single Si atom adsorbed on the (110) surface (Mo/Si termination) of C11b-structured MoSi2, bulk-truncated surface by RPBE + transition-state theory with r²SCAN vibrations (remark: the same calculation in r2SCAN missed its lab check on pure metals' adatoms; this ideal face wouldn't be stable in equilibrium) -> log10 of the in-plane defect diffusivity perpendicular to [-110] in cm²/s at 300 °C -7.7
V_W on the Si–W-terminated C11b WSi2(103) surface, bulk-truncated surface by RPBE + transition-state theory with r²SCAN vibrations (remark: the same calculation in r2SCAN missed its lab check on pure metals' adatoms; a lower path may exist; may not be converged with the cell's size; uses lower magnetic states in which it wasn't relaxed; this ideal face wouldn't be stable in equilibrium) -> log10 D_defect (cm²/s) at 300 °C, ∥ [010] -26.4